First-principles data

Crystal  Symmetry  System  Functional  Relative contribution of atomic layer 12 from the top (aluminum) to the ballistic conductance [%]
CuAl2  I4/mcm  free-standing 0.75 nm thick (101) film, 12 atomic layers, both faces Al-terminated and cut 0.34 Å above the next Cu layer, with 4.3 F atoms/nm² adsorbed in an ordered layer on the top face, 300 K, current along [1-1-1], by projection on atomic spheres  r²SCAN  7.8